formula, space group, method, incompressibility [GPa]
LiInSi (lithium indium silicide), F-43m, MACE-MPA-0 (machine-learned potential), 52
Ti-Rh-In-Sn compound Ti3Rh6In2Sn, Immm, MACE-MPA-0 (machine-learned potential), 180